Calculated properties

At the hybrid DFT (HSE06) level, Br incorporated on the S sublattice (next to 1 Pb, 3 Rb and 2 Th) in Rb2ThPbS4 (No. 10) (6.25% Br doping) (remark: doubtful: a hybrid seldom loses a moment, so this one has probably kept a false state from its start) shows a calculated largest energy gap near the Fermi level of 2.429 eV, a calculated occupied-unoccupied gap of 0.000 eV, a total spin moment ms of the cell of 0.000 Bohr magnetons and a largest atomic spin magnetic moment of 0.000 Bohr magnetons.

According to DFT (r2SCAN), Sc6Zn6SnSi2 (C2/m) has a formation energy of -0.46 eV per atom.

According to r2SCAN+D3(BJ), V5Mo3 (No. 123) has an electronic density of states near the Fermi level (within about 0.4 eV) of 1.054 states/eV per atom.

According to DFT (r2SCAN), Ti3C (No. 71) has an electronic density of states near the Fermi level (within about 0.2 eV) of 0.865 states/eV per atom and a ⟨vF⟩ of 2.513 10⁵ m/s.

At the r2SCAN+rVV10 level, the (11-20) facet of V2CoNi2Si4 (No. 156) (7.5 Å slab) shows a calculated energy band gap of 0.00 eV.

According to mBEEF, Sb substituting for S in zinc-blende BeS (F-43m) (1 in 27) has a total spin moment ms of the cell of 1 Bohr magnetons and a largest atomic spin magnetic moment of 0.257 Bohr magnetons.

According to hybrid DFT (HSE06), a neutral Li interstitial in La2ScFeO6 (No. 2) (30-atom supercell) (remark: not the ground state) has a calculated occupied-unoccupied gap of 0.508 eV, a total spin moment ms of the cell of 14 Bohr magnetons and a largest atomic spin magnetic moment of 4.166 Bohr magnetons.

According to DFT (r2SCAN), La2Ni2GeSi (No. 187) has a cell parameter a of 4.083 Å and a length of lattice vector c of 8.701 Å.

At the DFT (r2SCAN) level, Bi incorporated on the S sublattice in BeCd3S4 (No. 215) (1 out of 16) shows a cell parameter a of 5.670 Å, a mean nearest-neighbor distance dNN of the dopant site of 2.494 Å and a ΔV_atom/V_atom of 2.905 %.

According to PET-OMat-S (machine-learned potential), InGa3AlSb5 (No. 8) has a frequency of the lowest Γ-point optical mode (negative values denote imaginary frequencies) of 38.38 cm-1.

According to DFT (r2SCAN), Zr substituting for Hf (8-fold site) in Hf5In3 (P63/mcm) (1 in 20) has an electronic density of states near the Fermi level (within about 0.4 eV) of 0.766 states/eV per atom.

According to hybrid DFT (HSE06), Ge incorporated on the As sublattice in ZnSnPAs (No. 24) (1 out of 8) has a calculated occupied-unoccupied gap of 0.000 eV.